α-phase Ga$_{2}$O$_{3}$ (R-3c) where Zr occupies 1.56% of the Ga sites, dopant density 6.5 × 10²⁰ cm⁻³, periodic dopants in charge state q = 0, undoped lattice parameters from r2SCAN, w/o SOC | TASK on r²SCAN geometries (remark: not checked against measurements) | VBM energy of the doped crystal relative to the pristine VBM, after alignment at the host cores: -0.029 eV | fraction of spectral weight preserved at the valence band edge: 97 % | percentage contribution of zirconium to the valence band maximum (VBM): 0.0 % | CBM shift upon doping, with host-core alignment: 0.020 eV | unfolded weight at the conduction band edge E$_{c}$: 98 % | Zr contribution to the conduction band minimum: 0.2 %